PET-OMat-S (machine-learned potential) predicts that Ni2LuSi2 (No. 139) has a ΔHf of -0.83 eV per atom.
SCAN predicts that B1 lead monoselenide has a ΔHf of -0.57 eV per atom. When it is measured, the formation enthalpy is -102.9 kJ/mol (298 K).